amorphous SiO2 with 4.1 OH per nm², reaction O-H* + MoO2Cl2 → O-MoO2Cl* + HCl at a full inhibitor layer of pinacolborane (bound by HBpin + H* → BC6H12O2* + H2; 2.8 per nm²), 1.45 nm² cell by r2SCAN+rVV10 (remark: not checked against measurements; one patch of a glass that a learned potential made; the reference layer relaxed to a lower form; the slab has a lower form) => ΔETS (vs. separated reactants) 1.14 eV, ETS − EIS, with the adsorbed state as initial state (IS) 1.61 eV, ΔE, separated reactants → adsorbed products 0.99 eV, ΔE, separated reactants → separated products 0.96 eV